Calculated properties

Within GW (G0W0@r2SCAN), magnesium monosulfide (space group R3m, #160) is found to have a calculated band gap Eg of 5.6 eV.
EuSi2O2N2 (space group P1) was studied in DFT-HSE06, where its calculated band gap Eg equals 2.7 eV.